Calculated properties

lanthanum yttrium cobalt boride LaYCo4B4 [P4/mmm] / DFT (r2SCAN) / net moment: 0.00 μB per atom
TaFe2Rh [Fm-3m] / DFT (r2SCAN) / net moment: 1.35 μB per atom
yttrium zirconium niobium oxide YZr2NbO8 [I-42m] / DFT (r2SCAN) / net moment: 0.00 μB per atom
copper platinum silicide Cu2PtSi [P2_1/m] / DFT (r2SCAN) / net moment: 0.00 μB per atom
scandium gallium titanium oxide Sc2GaTiO5 [Pm] / r2SCAN+U / net moment: 0.00 μB per atom
strontium zinc oxide SrZnO2 [Pnma] / r2SCAN+U / net moment: 0.00 μB per atom
AlFe3Li4Mn8O16 [Pmmm] / r2SCAN+U (remark: the magnetic order is undecided) / net moment: 0.09 μB per atom
iron titanium oxide Fe8Ti3O16 [I-42d] / r2SCAN+U / net moment: 0.00 μB per atom